optB86b-vdW predicts that a parallel bilayer of WSi2N4 in AbBcBbA AbBcBbA stacking (ε$_{biaxial}$ = +4%, registry given bottom first, anions in caps) (remark: not checked against measurements) has an energy relative to AbBcBbA BcCaCcB stacking of 76.22 meV per unit cell and an interlayer spacing between the facing atomic planes of 3.548 Å. r²SCAN+rVV10 predicts that a bilayer of MoSiGeN4 (N-Ge-N-Mo-N-Si-N from the bottom) on MoSi2N4 with its upper layer shifted 7/12 of the cell's long diagonal from AbBcBbA AbBcBbA stacking (sites lettered from the bottom, anions in capitals, strained to a common lattice, AbBcBbA BcCaCcB is at 1/3) (remark: not checked against measurements) has an energy relative to AbBcBbA BcCaCcB stacking of 10.92 meV per unit cell, an interlayer spacing between the facing atomic planes of 2.976 Å and an electrostatic potential step (vacuum above minus below) of 518.1 mV. optB86b-vdW gives a bilayer of WSiGeN4 (N-Ge-N-W-N-Si-N from the bottom) on WSi2N4 in AbBcBbA CaAbAaC stacking (stacking sequence read from the bottom up, capital letters denote anions, lattice-matched by strain) (remark: not checked against measurements) an energy relative to AbBcBbA BcCaCcB stacking of 4.89 meV per unit cell, an interlayer spacing between the facing atomic planes of 2.951 Å, an electrostatic potential step (vacuum above minus below) of 448.3 mV, an interlayer shear mode of rigid layers of 13.9 cm-1 and an interlayer breathing mode of rigid layers of 26.5 cm-1.